Simulation summary

oxygen vacancy with 2 incorporated hydrogen atoms near the interface of amorphous Al2O3 on amorphous InGaZnO4, z = 0.2 Å into amorphous InGaZnO4, with z = 0 at interface 1
functional: HSE06
remark: one site in one model; the glass itself may hold the carrier; the passivant doesn't stay bonded at the defect; an unsure charge correction; its depth differs with its charge; this method missed its lab check
defect level (+4/+2) above EV of a-InGaZnO4: 2.45 eV

near-interfacial V_O in an amorphous SiO2/InGaZnO4 bilayer, both layers amorphous, 2-coordinated site (all Si) in amorphous SiO2, 3.0 Å away from interface 2
functional: r2SCAN
remark: one site in one model; one charge is only metastable; not converged with the cell's size; the same calculation in HSE06 missed its lab check
defect level (+2/+1) above EV of a-InGaZnO4: 4.67 eV
defect level (+2/0) above EV of a-InGaZnO4: 3.17 eV

an O vacancy with added H near the interface of amorphous HfO2 on amorphous InGaZnO4, 5.7 Å into the amorphous HfO2 from interface 1
functional: HISS
remark: one site in one model; one charge is only metastable; the passivant doesn't stay bonded at the defect; includes a wider rearrangement of the stack; the same calculation in HSE06 missed its lab check
defect level (+3/+2) above EV of a-InGaZnO4: 6.65 eV
defect level (+3/+1) above EV of a-InGaZnO4: 4.18 eV